Computed values

Compound, Case, Method, Remark, Result
elementary step Ir(acac)(CO)2* → Ir(acac)(CO)* + CO* on the iridium (111) surface predosed with 7.4 O per nm², "1.61 nm² cell, acac: acetylacetonate", harmonic transition-state theory on rev-vdW-DF2, "this method missed its lab check on clean surfaces' barriers; may be too fast, as any rise to the separated fragments isn't counted", "log10(k1/s⁻¹), forward step, T = 200 °C 6.9; log10(k1/s⁻¹), forward step, T = 300 °C 7.9; log10(k1/s⁻¹), forward step, T = 400 °C 8.6; log10(sr) at 300 °C, with sr the reactive sticking coefficient without blocking by the layer 0.0"
surface reaction CH3OH(ads) + Cl(ads) → CH3O(ads) + HCl(ads) on Mo(110) bearing 8.9 preadsorbed Cl per nm², surface cell area 1.12 nm², harmonic transition-state theory on r2SCAN+rVV10//rev-vdW-DF2, the same calculation in rev-vdW-DF2 missed its lab check on clean surfaces' barriers; the saddle has no imaginary mode on a rigid slab, "log10 of the forward rate coefficient in s⁻¹ per surface site at 200 °C, for unit coverages of the reactants 3.0; log10 of the forward rate coefficient in s⁻¹ per surface site at 300 °C, for unit coverages of the reactants 4.1; log10 of the forward rate coefficient in s⁻¹ per surface site at 400 °C, for unit coverages of the reactants 4.9"
the reaction CH3OH* → CH2OH* + H* on Ru(0001) precovered with 5.9 C2H5 per nm², 1.02 nm² cell, harmonic transition-state theory on RPBE//rev-vdW-DF2, "the barrier may be too high, as the path starts above the reactants' lowest state; the reactant is unbound in this method, so this means little", "log10(k1/s⁻¹), forward step, T = 200 °C -4.5; log10(k1/s⁻¹), forward step, T = 300 °C -1.7; log10(k1/s⁻¹), forward step, T = 400 °C 0.3"
"loss of one H atom from adsorbed CH2CHCC to the Rh(100) surface, leaving CHCHCC* and H*", -, harmonic transition-state theory on r2SCAN+rVV10//rev-vdW-DF2, the same calculation in rev-vdW-DF2 missed its lab check on barriers, "log10(k1/s⁻¹), forward step, T = 200 °C 10.1; log10(k1/s⁻¹), forward step, T = 300 °C 10.6; log10(k1/s⁻¹), forward step, T = 400 °C 11.0; 300 °C reverse rate constant per site at unit coverages, log10(k/s⁻¹) 8.3"